Compound	Space group	Method	Result
K4ZnPF3	P6_3/mmc	HSE06 hybrid DFT	calculated direct gap E_g^dir 2.09 eV
Rb3Cl2F3	P4/mmm	r2SCAN meta-GGA	ΔH_f -2.21 eV atom⁻¹
Mg2ScTaN4	I-4m2	r2SCAN meta-GGA	atomic volume 10.6 Å^3/atom
Rb2K(TeO3)F	Cm	DFT-LDA	ΔH_f -2.00 eV atom⁻¹